Computed values

crystal & space group & functional & result \\
\hline
Mg2Sn3O8 & P63mc & the study of doping limits (r²SCAN, against HSE06's band edges) & n-type doping limit below the conduction-band bottom -0.27 eV; p-type doping limit above the valence-band top 2.08 eV \\
indium monoxide (InO) & I4/mmm & the study of doping limits (r²SCAN, against HSE06's band edges) & n-type doping limit below the conduction-band bottom -1.48 eV; p-type doping limit above the valence-band top 0.68 eV; lower doping limit -1.48 eV \\
CaZn₂N₂ & P3̄m1 & the study of doping limits (r²SCAN, against HSE06's band edges) & n-type doping limit below the conduction-band bottom 0.13 eV; p-type doping limit above the valence-band top 0.08 eV \\
orthorhombic arsenic pentoxide & - & the study of doping limits (r²SCAN, against HSE06's band edges) & n-type doping limit below the conduction-band bottom -1.05 eV; p-type doping limit above the valence-band top 1.46 eV \\